Simulation summary

According to DFT (r2SCAN), MgNb2RuSe6 [C2/m, #12] has a mean atomic volume of 22 A^3/atom.

According to r²SCAN+rVV10, V3AlBi [R-3m] (remark: the magnetic order is undecided) has a net magnetization of 0.0 Bohr magnetons per atom.

According to hybrid DFT (HSE06), Cs6MgGe6Si2 [Pbca, #61] has a calculated minimum vertical gap between the valence and conduction bands of 2.21 eV, a density of 3.39 g/cm^3 and a signed distance to the hull of all other phases (positive above) of 19 meV/atom.

According to r²SCAN+rVV10, Mg2Cr2S5 [C2/m, #12] (remark: the magnetic order is undecided) has a net magnetization of 0.7 Bohr magnetons per atom.

According to PBEsol+DMFT at 600 K with a fixed double counting, Ba2V3CrAs4 [P42/mcm] (double counting: fixed, bands: pbesol, kelvin: 600) has a smaller of the magnetic-ion shares of the valence and conduction band edge states in DMFT, taken as 0 when no gap exists or a wide band sets it of 0.00 %.

At the r²SCAN+U level, Mg6Ni4Mn5O20 [C2] shows an E(lowest collinear) − E(spin spiral) of 1.3 meV per magnetic atom, a spin-spiral rotation angle per unit length of 214 ° per nm and a spin-spiral period of 17 angstrom.

According to r²SCAN+rVV10, MgAuInS2 [P4/nmm, #129] has a formation energy of -0.8 eV atom⁻¹.

According to r²SCAN+rVV10, PbAuScO5 [P212121, #19] (no spin) has a mean atomic volume of 13 A^3/atom.

At the r²SCAN+U level, MnVO4 [Cm, #8] shows an E(lowest non-altermagnetic order) − E(lowest altermagnetic order) of -48.7 meV per magnetic atom.

At the DFT (r2SCAN) level, YAuZn4 [P-6m2, #187] shows a mean atomic volume of 17 A^3/atom.

At the DFT (r2SCAN) level, V2O3 [Ia-3] shows a density of 4.86 g/cm^3, a signed distance to the hull of all other phases (positive above) of 24 meV/atom, a cohesive energy of the solid of 6.20 eV atom⁻¹ and a density of states at the Fermi energy of 0.56 per eV per atom. In the lab, V2O3 (R-3c) shows a cohesive energy of 6.21 eV per atom (heats of formation). In the lab, V2O3 (corundum, R-3c) shows a density of 4.87 g/cm³ (given as specific gravity).

According to r²SCAN+rVV10, V2Au3P3 [P21/m] has a net magnetization of 0.0 Bohr magnetons per atom.

At the r²SCAN+U level, NiW2O6 [P42/mnm] shows a density of 8.72 g/cm^3 and a signed distance to the hull of all other phases (positive above) of 8 meV/atom.

According to DFT (r2SCAN), Lu2BeO4 [Fd-3m, #227] has a calculated energy gap of 2.4 eV.

At the DFT (r2SCAN) level, Fe3NS2 [C2, #5] shows a signed distance to the hull of all other phases (positive above) of 59 meV/atom and a density of states at the Fermi energy of 0.25 per eV per atom.

At the hybrid DFT (HSE06) level, MgNi3CoMnO7 [C2/m] shows a largest local moment of 2.69 μB, a μ_0M_s of 0.37 T and a FM stabilisation energy against the most favourable competing order of -65 meV per magnetic atom.

At the DFT-PBEsol level, the (110) surface of MoFe3Al6Si2 [P4/nmm] shows a γ_surf of 1.9 J m-2.

According to r²SCAN+rVV10, CuHgPCl [Cmmm, #65] has a mean atomic volume of 23 A^3/atom.

According to DFT (r2SCAN), Zr3PtB3 [Cm, #8] (no spin) has a formation energy of -1.0 eV atom⁻¹.

At the r²SCAN+rVV10 level, KNaHgSn [P21/m, #11] shows a formation energy of -0.3 eV atom⁻¹.

At the DFT (r2SCAN) level, Cu11V4O16 [P-4m2, #115] (remark: the magnetic order is undecided) shows a largest local moment of 0.10 μB, a μ_0M_s of 0.03 T, a magnitude of the spin polarisation P at the Fermi energy of 91 % and a FM stabilisation energy against the most favourable competing order of 3 meV per magnetic atom.

According to the learned potential PET-MAD, at its own relaxed structure and not DFT's, Cu2HfS3 [Cmc21] has an equilibrium volume predicted by a machine-learned interatomic potential of 17.87 A^3/atom, a formation energy ΔEf with structures relaxed and evaluated by a machine-learned interatomic potential of -1.018 eV atom⁻¹ and a ΔE_MLIP vs. competing phases (all phases MLIP-relaxed) of 16 meV/atom.

According to PET-MAD, harmonic, on a structure that the potential relaxed and DFT didn't, Co2Sn2Ge [Pmma, #51] has a minimum optical mode frequency at Γ from a machine-learning force field (MLFF, imaginary modes negative) of 54 1/cm, an ω_max(Γ) (MLIP, no LO-TO splitting) of 327 1/cm, a MLIP-predicted frequency of the softest cell-doubling mode (negative for an unstable mode) of 24 1/cm, a largest imaginary phonon frequency from a machine-learning potential (given as negative, 0 if none) of 0 1/cm, a maximum phonon frequency (machine-learning potential) of 355 1/cm and an average vibrational frequency calculated with a machine-learned force field of 164 1/cm.

At the DFT (r2SCAN) level, LiTa2H6 [R-3m, #166] shows a Bader charge on H of -0.65 e.